DFT results

## RbIrTe$_{2}$ (R$\bar{3}$m)
r2SCAN+rVV10 results
main component V$_{zz}$ of the EFG tensor at Rb: -4.29 ×10²¹ V/m²
electric field gradient asymmetry η at the rubidium nucleus: 0.00
size of the Rb NMR quadrupolar coupling C$_{Q}$: 13.9 MHz
frequency of the uppermost Rb NQR line: 6.93 MHz
main component V$_{zz}$ of the EFG tensor at Te: -14.3 ×10²¹ V/m²
electric field gradient asymmetry η at the tellurium nucleus: 0.00

## CaY$_{2}$AgAu$_{2}$Al$_{3}$ (Amm2)
r²SCAN results
volume: 21.1 Å3/atom

## CuMgRhF$_{6}$ (P4$_{2}$nm)
r²SCAN results
shortest Mg–F distance: 1.99 Å
shortest Rh–F distance: 2.02 Å
shortest Cu–F distance: 2.08 Å

## CdInI$_{3}$ (C2/m)
r2SCAN+rVV10 results
iodine 5p band centre (filled states only, valence band top at zero): -1.97 eV

## La$_{2}$Pd$_{4}$Ge$_{3}$Sb (P$\bar{4}$m2)
r²SCAN results
size of the Sb NMR quadrupolar coupling C$_{Q}$: 227 MHz
frequency of the uppermost Sb NQR line: 68.2 MHz

## Ti$_{3}$IBr$_{7}$ (P1)
r2SCAN+U+rVV10 shifted to the HSE06 gap results
calculated absorption onset energy minus bandgap: 0.00 eV
threshold energy for direct absorption of 10 per micrometer: 1.53 eV
coefficient of direct absorption for 589 nm light: 0.00 per μm
η$_{max}$ of an ideal 0.5 μm thick solar cell (direct transitions only): 21.4 %

## Sc2Br3Cl (C2/m)
HSE06 results
largest unsigned sphere-projected magnetic moment among scandium sites: 0.55 Bohr magnetons

## ordered Cu$_{3}$In$_{0.5}$Ga$_{0.5}$ (Pmm2)
r²SCAN results
ρλ along the worst axis: 9.67 ×10⁻¹⁶ Ω m²

## BaCoN$_{3}$ (C2/m)
r²SCAN results
total magnetic moment per atom: 0.00 μB/atom

## Y2ZnIn2 (C2/m)
r²SCAN results
slope of ln(magnetic moment) vs. ln(volume): 0.06
bulk modulus B: 67.3 GPa

## LaScNi2Ga2 (P-3m1)
r²SCAN results
ΔH$_{f}$: -0.63 eV atom⁻¹

## phenacite-type Zn$_{2}$GeO$_{4}$
r²SCAN results
main component V$_{zz}$ of the EFG tensor at Ge: 1.84 ×10²¹ V/m²
electric field gradient asymmetry η at the germanium nucleus: 0.61
size of the Ge NMR quadrupolar coupling C$_{Q}$: 8.70 MHz
frequency of the uppermost Ge NQR line: 1.40 MHz

## Hf$_{2}$InP (R3m)
r²SCAN results
mean net atomic charge of Hf from Bader analysis: 1.40 e
mean net atomic charge of In from Bader analysis: -0.85 e
mean net atomic charge of P from Bader analysis: -1.96 e

## Rb3K3HgBr8 (R-3m)
r2SCAN+rVV10 results
mean net atomic charge of Rb from Bader analysis: 0.84 e
mean net atomic charge of K from Bader analysis: 0.84 e
mean net atomic charge of Hg from Bader analysis: 0.79 e
mean net atomic charge of Br from Bader analysis: -0.73 e

## NaSrMg$_{2}$F$_{7}$ (Imma)
r²SCAN results
ΔH$_{f}$: -3.78 eV atom⁻¹

## YPdPtZn (R3m)
r²SCAN results
average Bader volume per Y atom: 14.8 Å³
average Bader volume per Pd atom: 21.3 Å³
average Bader volume per Pt atom: 24.8 Å³
average Bader volume per Zn atom: 13.8 Å³

## Ba$_{3}$Mg$_{3}$In$_{8}$ (Immm)
r²SCAN results
44 component of the elastic stiffness tensor in Voigt notation: 31.6 GPa
55 component of the elastic stiffness tensor in Voigt notation: 23.9 GPa
66 component of the elastic stiffness tensor in Voigt notation: 40.1 GPa

## Y$_{4}$PtGa$_{12}$ (Im$\bar{3}$m)
r²SCAN results
density of states at the Fermi energy: 0.19 per eV per atom

## C11H13NO3S (P-1)
HSE06 results
calculated minimum direct energy gap: 3.59 eV
calculated band gap including spin-orbit coupling: 3.59 eV

## BiInSeS$_{2}$ (P2$_{1}$/m)
HSE06 results
calculated band gap: 1.95 eV

## Au$_{7}$In$_{2}$SnSb$_{2}$ (C2/m)
r²SCAN results
ε″ (interband, 3 eV): 9.6
ε″ (interband, 5 eV): 4.7

## ZrS (P6$_{3}$/mmc)
r²SCAN results
ε″ (interband, 3 eV): 8.6
ε″ (interband, 5 eV): 6.1

## CaY$_{3}$Ir (P2$_{1}$/m)
r²SCAN results
density of states at the Fermi energy: 0.84 per eV per atom

## NiCoPdS$_{4}$ (Imma)
r²SCAN results
real dielectric function ε$_{1}$(633 nm): 2.7
imaginary part of the dielectric constant at a wavelength of 633 nm: 17